Simulation summary

r2SCAN gives HfZrCSe in P63mc a reflectivity at 450 nm of 35 %, a reflectivity at 550 nm of 44 %, a reflectivity at 633 nm of 51 % and a reflectivity at 650 nm of 53 %.
r2SCAN predicts that HfZrSi2 in No. 26 has a reflectivity at 450 nm of 43 %, a reflectivity at 550 nm of 48 %, a reflectivity at 633 nm of 53 % and a reflectivity at 650 nm of 53 %.
r2SCAN gives HfSnSb in No. 129 a reflectivity at 450 nm of 50 %, a reflectivity at 550 nm of 46 %, a reflectivity at 633 nm of 45 % and a reflectivity at 650 nm of 45 %.
r2SCAN gives Zr3GeC2 in No. 194 a reflectivity at 450 nm of 44 %, a reflectivity at 550 nm of 53 %, a reflectivity at 633 nm of 55 % and a reflectivity at 650 nm of 55 %.